Simulation summary

amorphous phase of In-Ga-Zn-O with 1:4:1 cation stoichiometry, O atom (bonded to 3 Ga; 2.59 Å from the defect) at an O vacancy holding one H (charge +1; as H on metal; the missing O was bonded to 2 Ga and 1 Zn; nearest metals Ga at 1.7 Å, Ga at 2.2 Å, Zn at 2.7 Å, Ga at 2.9 Å and Ga at 3.5 Å) by HSE06 on r²SCAN geometries (remark: such values missed their lab check; a learned potential made the glass) → quadrupole coupling C_Q of ¹⁷O 4.67 MHz
amorphous gallium zinc oxide with an atomic Ga:Zn ratio of 5:1, O atom (bonded to 2 Ga and 1 Zn at 1.84 to 2.16 Å), melt-quench model no. 7, without defects by HSE06 on r²SCAN geometries (remark: such values missed their lab check; a learned potential made the glass) → quadrupole coupling C_Q of ¹⁷O 5.85 MHz
amorphous phase of In-Ga-Zn-O with 4:1:1 cation stoichiometry, O atom (bonded to 4 In; 2.75 Å from the defect) at an O vacancy holding two H (charge 0; as two H on metals; the missing O was bonded to 3 In and 1 Zn; nearest metals In at 2.2 Å, Zn at 2.2 Å, In at 2.3 Å, In at 2.5 Å and Ga at 3.2 Å) by LAK on r²SCAN geometries (remark: such values missed their lab check; a learned potential made the glass) → quadrupole coupling C_Q of ¹⁷O 2.67 MHz
amorphous phase of In-Ga-Zn-O with 1:1:2 cation stoichiometry, O atom (bonded to 3 In; 2.72 Å from the defect) at interstitial H (charge -1; as H on metal; nearest metals Zn at 1.7 Å, Zn at 1.8 Å, Zn at 2.8 Å, Zn at 3.0 Å and In at 3.0 Å) by r2SCAN meta-GGA (remark: such values missed their lab check; a learned potential made the glass; usually not the lowest form at this charge) → quadrupole coupling C_Q of ¹⁷O 4.90 MHz, field-gradient asymmetry η 0.35
amorphous indium zinc oxide with an atomic In:Zn ratio of 1:5, O atom (bonded to 4 Zn; 3.02 Å from the defect) at an O vacancy (charge +2; the missing O was bonded to 2 In and 2 Zn; nearest metals Zn at 2.3 Å, Zn at 2.4 Å, In at 2.4 Å, In at 2.7 Å and Zn at 2.9 Å) by HSE06 on r²SCAN geometries (remark: such values missed their lab check; a learned potential made the glass) → quadrupole coupling C_Q of ¹⁷O 5.57 MHz
amorphous indium zinc oxide with an atomic In:Zn ratio of 1:2, O atom (bonded to 2 In and 2 Zn at 1.90 to 2.61 Å), melt-quench model no. 3, without defects by HSE06 on r²SCAN geometries (remark: such values missed their lab check; a learned potential made the glass) → quadrupole coupling C_Q of ¹⁷O 3.01 MHz
amorphous In-Ga-Zn oxide (In:Ga:Zn = 3:2:1), O atom (bonded to 3 In and 1 Zn at 2.00 to 2.22 Å), defect-free, quenched sample 5 by r2SCAN meta-GGA (remark: such values missed their lab check; a learned potential made the glass) → quadrupole coupling C_Q of ¹⁷O 1.00 MHz, field-gradient asymmetry η 0.45
amorphous In-Ga oxide (In:Ga = 1:5), O atom (bonded to 1 In and 2 Ga; 3.19 Å from the defect) at interstitial H (charge -1; as H on metal; nearest metals Ga at 1.5 Å, In at 2.5 Å, Ga at 2.8 Å, Ga at 2.9 Å and Ga at 3.2 Å) by r2SCAN meta-GGA (remark: such values missed their lab check; a learned potential made the glass; usually not the lowest form at this charge) → quadrupole coupling C_Q of ¹⁷O 5.23 MHz, field-gradient asymmetry η 0.28
amorphous In-Ga-Zn oxide (In:Ga:Zn = 1:2:1), O atom (bonded to 1 In and 2 Ga; 3.87 Å from the defect) at interstitial H (charge -1; as a hydroxyl; nearest metals Ga at 2.2 Å, Zn at 2.4 Å, Zn at 2.5 Å, Ga at 2.5 Å and Zn at 2.6 Å) by LAK on r²SCAN geometries (remark: such values missed their lab check; a learned potential made the glass; metals trap two of the electrons, and in HSE06 such forms are almost never as stable as charge +1; includes a lasting rearrangement of the glass) → quadrupole coupling C_Q of ¹⁷O 4.71 MHz
amorphous In-Zn oxide (In:Zn = 2:1), O atom (bonded to 3 In and 1 Zn; 2.61 Å from the defect) at an O vacancy (charge +2; the missing O was bonded to 4 In; nearest metals In at 2.4 Å, In at 2.4 Å, In at 2.7 Å, In at 2.9 Å and Zn at 3.6 Å) by r2SCAN meta-GGA (remark: such values missed their lab check; a learned potential made the glass) → quadrupole coupling C_Q of ¹⁷O 4.41 MHz, field-gradient asymmetry η 0.52
amorphous indium gallium oxide with an atomic In:Ga ratio of 1:1, O atom (bonded to 3 In; 3.28 Å from the defect) at an O vacancy holding one H (charge +1; as H on metal; the missing O was bonded to 1 In and 2 Ga; nearest metals Ga at 1.9 Å, In at 2.3 Å, Ga at 2.8 Å, In at 3.5 Å and In at 3.6 Å) by r2SCAN meta-GGA (remark: such values missed their lab check; a learned potential made the glass) → quadrupole coupling C_Q of ¹⁷O -3.73 MHz, field-gradient asymmetry η 0.83
Ga2O3 in the amorphous phase, O atom (bonded to 3 Ga at 1.83 to 1.91 Å) (the 3rd highest in coupling of 5 such), melt-quench model no. 5, without defects by HSE06 on r²SCAN geometries (remark: such values missed their lab check; a learned potential made the glass) → quadrupole coupling C_Q of ¹⁷O 6.17 MHz
amorphous gallium zinc oxide with an atomic Ga:Zn ratio of 1:1, O atom (bonded to 1 Ga and 2 Zn; 2.60 Å from the defect) at interstitial H (charge -1; as a hydroxyl; nearest metals Zn at 2.4 Å, Zn at 2.5 Å, Ga at 2.6 Å, Ga at 2.7 Å and Zn at 2.7 Å) by LAK on r²SCAN geometries (remark: such values missed their lab check; a learned potential made the glass; metals trap two of the electrons; includes a lasting rearrangement of the glass; the sign means little, as η is near 1) → quadrupole coupling C_Q of ¹⁷O -3.90 MHz
amorphous phase of In-Ga-Zn-O with 1:3:2 cation stoichiometry, O atom (bonded to 2 Ga and 1 Zn; 3.44 Å from the defect) at an O vacancy (charge 0; the missing O was bonded to 2 In, 1 Ga and 1 Zn; nearest metals In at 1.8 Å, Zn at 1.9 Å, In at 2.3 Å, Zn at 3.2 Å and Ga at 3.2 Å) by r2SCAN meta-GGA (remark: such values missed their lab check; a learned potential made the glass; includes a lasting rearrangement of the glass; the sign means little, as η is near 1) → quadrupole coupling C_Q of ¹⁷O -2.25 MHz, field-gradient asymmetry η 1
amorphous gallium zinc oxide with an atomic Ga:Zn ratio of 2:1, O atom (bonded to 3 Ga; 4.00 Å from the defect) at an O vacancy holding two H (charge 0; as two H on metals; the missing O was bonded to 2 Ga and 1 Zn; nearest metals Ga at 1.7 Å, Zn at 1.8 Å, Ga at 2.1 Å, Ga at 3.0 Å and Ga at 3.3 Å) by LAK on r²SCAN geometries (remark: such values missed their lab check; a learned potential made the glass) → quadrupole coupling C_Q of ¹⁷O 4.75 MHz
amorphous indium zinc oxide with an atomic In:Zn ratio of 1:3, O atom (bonded to 1 In and 4 Zn; 3.37 Å from the defect) at an O vacancy (charge +2; the missing O was bonded to 4 Zn; nearest metals Zn at 1.9 Å, Zn at 2.1 Å, Zn at 2.4 Å, Zn at 2.9 Å and Zn at 2.9 Å) by HSE06 on r²SCAN geometries (remark: such values missed their lab check; a learned potential made the glass) → quadrupole coupling C_Q of ¹⁷O 1.34 MHz
amorphous phase of In-Ga-Zn-O with 5:1:6 cation stoichiometry, O atom (bonded to 1 Ga and 3 Zn; 3.34 Å from the defect) at an O vacancy with one H 2.7 Å away (charge -1; as H on metal; the missing O was bonded to 1 In, 1 Ga and 1 Zn; the metals nearest to the vacant site are Ga at 1.6 Å, Zn at 1.7 Å, In at 2.3 Å, Zn at 3.2 Å and Zn at 3.7 Å) by HSE06 on r²SCAN geometries (remark: such values missed their lab check; a learned potential made the glass; it may ionize in a larger cell; metals trap two of the electrons, and in HSE06 such forms are almost never as stable as charge +1) → quadrupole coupling C_Q of ¹⁷O -2.87 MHz
amorphous phase of In-Ga-Zn-O with 2:1:3 cation stoichiometry, O atom (bonded to 2 In, 1 Ga and 1 Zn at 1.87 to 2.21 Å), melt-quench model no. 3, without defects by HSE06 on r²SCAN geometries (remark: such values missed their lab check; a learned potential made the glass; the sign means little, as η is near 1) → quadrupole coupling C_Q of ¹⁷O 1.67 MHz
amorphous phase of In-Ga-Zn-O with 2:3:1 cation stoichiometry, O atom (bonded to 1 In, 1 Ga and 2 Zn; 3.13 Å from the defect) at an O vacancy holding two H (charge +2; as one H on metal and a hydroxyl; the missing O was bonded to 1 In and 2 Ga; nearest metals Ga at 1.8 Å, In at 2.2 Å, Ga at 2.5 Å, Ga at 3.4 Å and Ga at 3.8 Å) by LAK on r²SCAN geometries (remark: such values missed their lab check; a learned potential made the glass; the sign means little, as η is near 1) → quadrupole coupling C_Q of ¹⁷O -2.09 MHz
amorphous indium gallium oxide with an atomic In:Ga ratio of 1:2, O atom (bonded to 1 In and 2 Ga at 1.83 to 2.17 Å), melt-quench model no. 6, without defects by r2SCAN meta-GGA (remark: such values missed their lab check; a learned potential made the glass) → quadrupole coupling C_Q of ¹⁷O -5.72 MHz, field-gradient asymmetry η 0.67
amorphous gallium zinc oxide with an atomic Ga:Zn ratio of 1:5, O atom (bonded to 1 Ga and 3 Zn; 3.35 Å from the defect) at interstitial H (charge -1; as a hydroxyl; nearest metals Zn at 2.4 Å, Zn at 2.6 Å, Zn at 2.7 Å, Zn at 2.7 Å and Zn at 2.7 Å) by r2SCAN meta-GGA (remark: such values missed their lab check; a learned potential made the glass; metals trap two of the electrons, and in HSE06 such forms are almost never as stable as charge +1; includes a lasting rearrangement of the glass; the sign means little, as η is near 1) → quadrupole coupling C_Q of ¹⁷O -1.88 MHz, field-gradient asymmetry η 0.91
amorphous Ga-Zn oxide (Ga:Zn = 1:2), O atom (bonded to 4 Zn; 2.64 Å from the defect) at an O vacancy with one H 2.6 Å away (charge -1; as H on metal; the missing O was bonded to 4 Zn; the metals nearest to the vacant site are Zn at 1.5 Å, Zn at 1.6 Å, Zn at 1.8 Å, Zn at 2.1 Å and Zn at 3.5 Å) by HSE06 on r²SCAN geometries (remark: such values missed their lab check; a learned potential made the glass; metals trap two of the electrons, and in HSE06 such forms are almost never as stable as charge +1) → quadrupole coupling C_Q of ¹⁷O -3.52 MHz
amorphous In-Ga-Zn oxide (In:Ga:Zn = 10:1:1), O atom (bonded to 2 In and 1 Ga; 2.55 Å from the defect) at an O vacancy holding one H (charge +1; as H on metal; the missing O was bonded to 1 In, 1 Ga and 1 Zn; nearest metals Ga at 1.8 Å, Zn at 2.0 Å, In at 2.2 Å, In at 3.3 Å and In at 3.7 Å) by LAK on r²SCAN geometries (remark: such values missed their lab check; a learned potential made the glass; the structure isn't a minimum in HSE06) → quadrupole coupling C_Q of ¹⁷O 4.35 MHz
amorphous indium gallium oxide with an atomic In:Ga ratio of 2:1, O atom (bonded to 3 In; 3.85 Å from the defect) at interstitial H (charge -1; as a hydroxyl; nearest metals Ga at 2.4 Å, In at 2.6 Å, Ga at 2.8 Å, In at 3.0 Å and In at 3.1 Å) by LAK on r²SCAN geometries (remark: such values missed their lab check; a learned potential made the glass; metals trap two of the electrons, and in HSE06 such forms are almost never as stable as charge +1) → quadrupole coupling C_Q of ¹⁷O 5.11 MHz
amorphous phase of In-Ga-Zn-O with 2:1:2 cation stoichiometry, O atom (bonded to 2 In, 1 Ga and 1 Zn; 3.07 Å from the defect) at interstitial H (charge -1; as a hydroxyl; nearest metals In at 2.7 Å, Zn at 2.7 Å, Zn at 2.7 Å, Ga at 2.9 Å and Zn at 3.0 Å) by r2SCAN meta-GGA (remark: such values missed their lab check; a learned potential made the glass; metals trap two of the electrons, and in HSE06 such forms are almost never as stable as charge +1; includes a lasting rearrangement of the glass; the sign means little, as η is near 1) → quadrupole coupling C_Q of ¹⁷O -3.35 MHz, field-gradient asymmetry η 0.94
amorphous phase of In-Ga-Zn-O with 4:2:3 cation stoichiometry, O atom (bonded to 4 Zn; 3.37 Å from the defect) at an O vacancy with one H 2.7 Å away (charge -1; as H on metal; the missing O was bonded to 1 In, 1 Ga and 1 Zn; the metals nearest to the vacant site are Zn at 1.8 Å, In at 1.8 Å, In at 2.8 Å, In at 2.9 Å and Ga at 3.1 Å) by LAK on r²SCAN geometries (remark: such values missed their lab check; a learned potential made the glass; metals trap two of the electrons, and in HSE06 such forms are almost never as stable as charge +1) → quadrupole coupling C_Q of ¹⁷O -2.95 MHz
amorphous phase of In-Ga-Zn-O with 3:1:1 cation stoichiometry, O atom (bonded to 2 In, 1 Ga and 1 Zn; 3.60 Å from the defect) at an O vacancy (charge +2; the missing O was bonded to 1 In and 2 Ga; nearest metals Ga at 2.1 Å, Ga at 2.2 Å, In at 2.8 Å, In at 3.4 Å and In at 3.5 Å) by HSE06 on r²SCAN geometries (remark: such values missed their lab check; a learned potential made the glass) → quadrupole coupling C_Q of ¹⁷O 3.93 MHz